First-principles data

| Formula | Space group | System | Method | Remark | ¹⁹F principal hyperfine coupling constant (smallest in magnitude) [MHz] | Intermediate-magnitude principal value of the ¹⁹F hyperfine tensor [MHz] | Largest-magnitude ¹⁹F HFC tensor principal component [MHz] | Core-polarisation correction to a_iso(¹⁹F) [MHz] |
|---|---|---|---|---|---|---|---|---|
| IGZO | P2/m, no. 10 | Si–F complex (Si_Ga–F_i), Ga and Zn ordered in rows, charge +1, spin 1/2, about C1 symmetry, nucleus: F with 1 Ga at 1.84 Å and 1 Zn at 1.95 Å, part of the defect, 2.29 Å from the atom with the most spin | hybrid DFT (HSE06) | a lower, rearranged state exists; in a test radical the isotropic part was over 25% off the all-electron value | 45.1 | 45.9 | 253 | -45.7 |
| ordered Hf0.5Zr0.5O2 | Pc, no. 7 | F–vacancy complex (F_O–V_O), polar orthorhombic phase, Hf and Zr in alternate (001) planes, charge 0, spin 1/2, on the O site with 2 Hf and 1 Zr at a mean 2.11 Å and the O site with 2 Hf and 2 Zr at a mean 2.19 Å, about C1 symmetry, nucleus: F with 2 Hf at 2.19 to 2.28 Å, 1 Zr at 2.31 Å and 1 O at 2.50 Å, part of the defect, 5.12 Å from the atom with the most spin | hybrid DFT (HSE06) | in a test radical the isotropic part was over 25% off the all-electron value | 3.18 | 4.34 | 11.0 | -0.48 |
| wurtzite gallium nitride | - | vacancy–F complex (V_Ga–F_i), charge -1, spin 1/2, about C1 symmetry, nucleus: F with 1 N at 1.44 Å, part of the defect, 2.51 Å from the atom with the most spin | hybrid DFT (HSE06) | in a test radical the isotropic part was over 25% off the all-electron value | 39.6 | 48.9 | 153 | -25.1 |
| alpha-quartz silica | - | F–Ge complex (F_O–Ge_Si), charge 0, spin 1/2, about C1 symmetry, nucleus: F with 1 Si at 1.58 Å, part of the defect, 2.93 Å from the atom with the most spin | hybrid DFT (HSE06) | in a test radical the isotropic part was over 25% off the all-electron value | 3.92 | 4.03 | 8.29 | 0.06 |